First-principles data

crystal & symmetry & case & theory & mean specific surface energy [J/m2] & mean direction-averaged surface stress (tensile positive) [N/m] \\
\hline
Y$_6$Pt$_{13}$Ga$_4$(211) slab & No. 229 & top layer a half-occupied layer of Pt, then Pt and, on the other side, top layer a half-occupied layer of Pt, then 2 Y & r²SCAN & 1.68 & 1.2 \\
MnFeCo6 & Amm2 & (100) surface, ending in FeCo3 over MnCo3 and, on the other side, ending in MnCo3 over FeCo3 & r²SCAN & 2.44 & 2.0 \\
Ca$_4$ZnSn$_2$(01$\bar{1}$2) slab & No. 166 & top layer Zn, then 2 Ca and, on the other side, top layer 2 Ca, then 2 Sn & r²SCAN & 0.58 & 0.8 \\
Mg$_5$Pd$_2$(10$\bar{1}$1) slab & No. 194 & top layer Mg, then Mg and 2 Pd and, on the other side, top layer Mg, then 2 Pd & r²SCAN & 1.04 & 0.5 \\
SrIr$_2$(311) slab & No. 227 & top layer Ir, then Sr and, on the other side, top layer Sr, then 3 Ir & r²SCAN & 1.49 & 1.4 \\
AgNiF$_3$(001) slab & No. 63 & top layer AgF, then F and, on the other side, top layer F, then Ni & r²SCAN+U & 0.69 & 0.1 \\
Cu$_2$MgSnTe$_4$(110) slab & No. 82 & top layer a half-occupied layer of Te, then CuMg and, on the other side, top layer a half-occupied layer of Te, then Te and CuSn & r²SCAN+rVV10 & 0.61 & 0.7 \\
Pd16S7 & I-43m & (100) surface, ending in 3 S over 2 Pd and, on the other side, ending in 2 Pd over 2 Pd and 2 S & r²SCAN & 1.24 & 1.5 \\
AgGeSiP3 & Cm & (100) surface, ending in AgP over Si and, on the other side, ending in Ge over P & r²SCAN & 0.78 & 2.2 \\
SrCu$_4$S$_3$(001) slab & No. 63 & top layer Cu, then S and, on the other side, top layer SrS, then Cu & r²SCAN & 0.57 & -0.6 \\
ErCuIn(0001) slab & No. 189 & top layer Cu$_2$In$_3$, then Er$_3$Cu and, on the other side, top layer Er$_3$Cu, then Cu$_2$In$_3$ & r²SCAN & 1.39 & 1.3 \\
ZrNb$_3$Sn$_2$C$_2$(0001) slab & No. 156 & top layer Sn, then Nb, C, Nb, Sn and Nb and, on the other side, top layer Zr, then C & r²SCAN & 1.80 & 2.5 \\